First-principles data

We ran PBEsol on a Ga atom occupying a Si lattice site in tetragonal LaMn2BSi2 (P4/mmm) (site fraction 1/8) and found that its DOS near EF (about ±0.4 eV) is 0.595 states/eV per atom, its spin polarization near EF is -17.74 %, its net μ_spin per cell is 4.464 Bohr magnetons and its max. atomic spin moment ms is 0.634 Bohr magnetons. We ran PBEsol on a neutral Zn monovacancy in cubic Rh-Ni-Zn compound RhNiZn2 (Fm-3m) (32-atom supercell) and found that its DOS near EF (about ±0.4 eV) is 0.596 states/eV per atom. When a neutral interstitial C atom in cubic NiGe2 (nickel germanide) (Fm-3m) (24-atom supercell) is calculated with LDA, the DOS near EF (about ±0.4 eV) is 0.410 states/eV per atom. We ran r2SCAN on orthorhombic ordered In1.5Ga1.5S4 (Imm2) and found that its DOS near EF (about ±0.4 eV) is 0.271 states/eV per atom. We ran r²SCAN+rVV10 on a neutral Ta monovacancy in trigonal K3TiTa2O9 (potassium titanium tantalum oxide) (P-3m1) (30-atom supercell) (remark: doubtful: the cell, or its vacuum, may be too small for this result) and found that its DOS near EF (about ±0.4 eV) is 0.355 states/eV per atom. When an In atom occupying a Pd lattice site (site 1 of 4) in tetragonal V-Pd-Al compound VPd9Al2 (P4/mmm) (site fraction 1/36) is calculated with PBEsol, the DOS near EF (about ±0.4 eV) is 0.604 states/eV per atom, the spin polarization near EF is 17.89 %, the net μ_spin per cell is 1.753 Bohr magnetons and the max. atomic spin moment ms is 0.566 Bohr magnetons. We ran optB88-vdW on a Br atom occupying a Se lattice site (site 7 of 7) in trigonal Pt3ZrTeSe7 (P3m1) (site fraction 1/21) and found that its DOS near EF (about ±0.4 eV) is 0.303 states/eV per atom. We ran HSE06 on orthorhombic Nb5Ge2Sb (Fmmm) and found that its DOS near EF (about ±0.4 eV) is 0.442 states/eV per atom.